Simulation summary

[hybrid DFT (HSE06)] GeSiC [I-4m2], -1.5% biaxial strain in the (001) plane: electronic DOS in a window of about ±0.2 eV centered on the Fermi energy = 0.099 states/eV per atom
[r2SCAN+rVV10] orthorhombic Fe4Pt3Mn [No. 47]: electronic DOS in a window of about ±0.2 eV centered on the Fermi energy = 0.573 states/eV per atom, spin polarization near the Fermi level = -47.20 %, maximum spin magnetic moment on a single atom = 3.824 μ_B
[MS-B86bl] cubic TiGa7 [No. 225], -1% biaxial strain in the (001) plane: electronic DOS in a window of about ±0.2 eV centered on the Fermi energy = 0.508 states/eV per atom
[optB88-vdW] tetragonal Nb5Se2 [No. 139]: electronic DOS in a window of about ±0.2 eV centered on the Fermi energy = 0.797 states/eV per atom
[SG4] trigonal Ge4SiC [No. 156], -3% biaxial strain in the (0001) plane: electronic DOS in a window of about ±0.2 eV centered on the Fermi energy = 0.266 states/eV per atom, energy relative to the unstrained structure = 15.53 meV/atom, ⟨σ∥⟩ (tension positive) = -3.626 GPa
[M06-SX] Zr2WAu [P4/mmm]: electronic DOS in a window of about ±0.2 eV centered on the Fermi energy = 0.468 states/eV per atom, ⟨vF⟩ = 7.052 10⁵ m/s
[DFT-PBEsol] cubic SrAlO3 [No. 221], on the lattice of SrFeO3: electronic DOS in a window of about ±0.2 eV centered on the Fermi energy = 0.768 states/eV per atom
[hybrid DFT (HSE06)] orthorhombic Ca2YPt2PdGa3 [No. 38], at 3 GPa: electronic DOS in a window of about ±0.2 eV centered on the Fermi energy = 0.400 states/eV per atom
[TM] orthorhombic AgAu2Pb [No. 36] (remark: doubtful): electronic DOS in a window of about ±0.2 eV centered on the Fermi energy = 0.380 states/eV per atom
[DFT-PBEsol] Y2MnNi4Sb3 [P-4m2]: electronic DOS in a window of about ±0.2 eV centered on the Fermi energy = 0.624 states/eV per atom, spin polarization near the Fermi level = -0.76 %, polycrystalline shear modulus in the Voigt-Reuss-Hill approximation = 32.93 GPa, modulus of elasticity (Hill average) = 90.49 GPa, single-crystal elastic constant C11 = 175.0 GPa, single-crystal elastic constant C12 = 74.05 GPa
[DFT-PBEsol] monoclinic PdCo2Pt5Ni2 [No. 10]: electronic DOS in a window of about ±0.2 eV centered on the Fermi energy = 1.181 states/eV per atom, spin polarization near the Fermi level = -46.94 %, maximum spin magnetic moment on a single atom = 1.927 μ_B
[SCAN] hexagonal RhCu7 [No. 187]: electronic DOS in a window of about ±0.2 eV centered on the Fermi energy = 0.384 states/eV per atom
[MS-PBEl] Cr4Mn3Ru [Pmmm]: electronic DOS in a window of about ±0.2 eV centered on the Fermi energy = 1.327 states/eV per atom
[DFT (r2SCAN)] ZrAl3-type Pd3In [I4/mmm]: electronic DOS in a window of about ±0.2 eV centered on the Fermi energy = 0.353 states/eV per atom
[r2SCAN+rVV10] Ti5NbC2As2 [Amm2]: electronic DOS in a window of about ±0.2 eV centered on the Fermi energy = 0.399 states/eV per atom
[PBEsol+SOC] EuRh2 [Fd-3m]: electronic DOS in a window of about ±0.2 eV centered on the Fermi energy = 2.455 states/eV per atom, maximum spin magnetic moment on a single atom = 6.361 μ_B, maximum absolute site-resolved orbital moment m_orb = 0.637 μ_B